Calculated properties

CdTi₂SnO₆ (R3), Sb-on-Sn substitution, 1 in every 4 substituted; PBEsol; calculated widest gap near the Fermi level 1.255 eV; calculated gap between filled and empty levels 0.000 eV
In5P3As2 (R3m), (11-20) surface, 6.3 Å film; PBEsol; surface energy 0.65 J/m2
TaNbN2 (Imm2); PET-MAD-S 1.6 (machine-learned potential); energy of formation -1.37 eV/atom
MoPt₂Si₃ (Pmc2₁), Zn-on-Si substitution (next to 1 Mo, 5 Pt and 2 Si), 1 in every 12 substituted; PBE; density of states within about 0.4 eV of the Fermi level 0.219 states/eV per atom